| Formula | Space group | Case | Method | Result |
|---|---|---|---|---|
| monoclinic HfSiO4 | No. 3 | uniaxial [010] strain of -1.5% | r2SCAN | conduction-band effective mass 0.60 m0 |
| trigonal Si3CGe2 | No. 156 | under biaxial strain of -1.5% in the (10-10) plane | PET-OMAD-S (machine-learned potential) | ΔE vs. the undeformed cell 5.285 meV/atom; avg. in-plane stress (+ = tension) -3.238 GPa |